When Ag$_{5}$Al$_{2}$Sr [Immm, No. 71] is calculated with r2SCAN, the states at the Fermi level per eV per atom of its element (Sr 4d) is 0.65, the states at the Fermi level per eV per atom of its element (Ag 4d) is 0.060 and the states at the Fermi level per eV per atom of its element (Al 3p) is 0.70.